{"compound": "Ir4Si3As2Te3", "space_group": "No. 2", "system": "(001) facet", "method": "r2SCAN+rVV10", "γ_surf [J/m²]": 1.60}
{"compound": "CoRe3", "space_group": "No. 166", "method": "r2SCAN", "incompressibility [GPa]": 351}
{"compound": "Th2ZrO6", "space_group": "P-3m1", "system": "(01-11) surface", "method": "r2SCAN", "γ_surf [J/m²]": 0.85}
{"compound": "Ga3Cu3Si5P8S4", "space_group": "No. 82", "method": "a calculation of effective masses (r2SCAN on HSE06's structure, without spin-orbit coupling)", "direction-averaged hole mass [m_0]": 0.73, "smallest principal effective mass of holes [m_0]": 0.65, "effective hole mass mh* along the direction of largest mass [m_0]": 1.00, "valence-band DOS effective mass [m_0]": 1.67, "splitting between the top two valence bands at the VBM [eV]": 0.00, "minimum VB1–VB2 splitting over states near the VBM [eV]": 0.00}
{"compound": "Mo5TiHTe8", "space_group": "No. 144", "method": "r2SCAN", "total magnetic moment per atom [Bohr magnetons per atom]": 0.00}
{"compound": "magnesium indate", "space_group": "No. 74", "system": "start: r²SCAN", "method": "GW (G₀W₀@r2SCAN)", "computed bandgap energy [eV]": 3.52}
{"compound": "Zr2N2Po", "space_group": "P42/nmc", "system": "elements: metals", "method": "r2SCAN", "energy cost of the most favourable interchange of two atoms of different species [eV]": 9.03}
{"compound": "Al23Y11Ge2N36", "space_group": "No. 1", "method": "r2SCANh", "average volume per atom [Å3/atom]": 12.3}
{"compound": "MoBiTlO5", "space_group": "No. 2", "method": "r2SCAN", "rigidity modulus [GPa]": 9, "modulus of elasticity in tension [GPa]": 23}
{"compound": "Ca2BeZn3P4", "space_group": "P21/m", "method": "r2SCAN", "formation energy from the elements [eV atom⁻¹]": -0.84}
{"compound": "In6As2Se5S", "space_group": "No. 6", "method": "r2SCAN+rVV10", "incompressibility [GPa]": 36}
{"compound": "neodymium pyrosilicate", "space_group": "No. 92", "method": "HSE06", "remark": "4f levels left out", "computed bandgap energy [eV]": 6.23}
{"compound": "Ta5Zn", "space_group": "P4/mmm", "system": "(103) surface", "method": "r2SCAN", "work function [eV]": 4.68}
{"compound": "Sr8B7O2N11S4", "space_group": "No. 5", "method": "a learned potential, on slabs that it relaxed and DFT didn't", "mean surface energy γ of the equilibrium morphology (slabs relaxed by ML force field, not by DFT) [J/m²]": 0.72, "Wulff area fraction of the main facet family from slabs relaxed with a machine-learning potential but not with DFT [%]": 46, "Wulff shape flatness (MLIP-relaxed slabs, no DFT relaxation)": 1.35, "equilibrium crystal shape (ECS) elongation from MLFF-relaxed slabs without DFT relaxation": 1.49, "ECS sphericity from MLFF-relaxed slabs without DFT relaxation": 0.80}
{"compound": "TlGa3N4", "space_group": "I-42m", "system": "(110) surface", "method": "r2SCAN", "γ_surf [J/m²]": 1.66}
{"compound": "KC2Sb", "space_group": "No. 71", "system": "single oxygen impurity atom", "method": "r2SCAN", "heat of solution of oxygen on the carbon sublattice [eV]": 2.90, "enthalpy of solution of O substituting for C at the solubility limit [eV]": 5.98, "relaxation volume of O on the C site [Å^3]": -0.3}
{"compound": "Ta2AlC MAX phase", "space_group": "P63/mmc", "method": "r2SCAN", "average volume per atom [Å3/atom]": 14.3}
{"compound": "defect chalcopyrite zinc indium selenide", "system": "copper dopant on a zinc site (Cu_Zn)", "method": "the study of a defect (r2SCAN+rVV10, against HSE06's band edges, with one trapped carrier's self-interaction removed)", "mid-gap defect formation energy in the most favourable chemical-potential limit [eV]": 0.26}
{"compound": "LiNbO3-type magnesium titanium trioxide", "space_group": "No. 161", "system": "(10-14) facet", "method": "PBEsol", "γ_surf [J/m²]": 1.38}
{"compound": "WTaY5O12", "space_group": "No. 2", "method": "G0W0 with spin-orbit coupling", "computed bandgap energy [eV]": 2.01}
{"compound": "Ga2Th2KGe2N2", "space_group": "No. 166", "method": "r2SCAN+rVV10", "density ρ [g/cm3]": 6.50, "energy relative to the most stable decomposition products [meV per atom]": 25, "E_coh [eV atom⁻¹]": 5.12, "D(EF) [per eV per atom]": 0.10}
{"compound": "Zr4CsN5", "space_group": "No. 187", "method": "r2SCAN+rVV10", "rigidity modulus [GPa]": 94, "modulus of elasticity in tension [GPa]": 236}
{"compound": "AlBeFeNb", "space_group": "No. 216", "system": "(111) facet, spin polarization neglected", "method": "r2SCAN", "remark": "may be polar", "γ_surf [J/m²]": 2.62}
{"compound": "NaCaO2H", "space_group": "No. 63", "method": "r2SCAN+rVV10", "total magnetic moment per atom [Bohr magnetons per atom]": 0.00}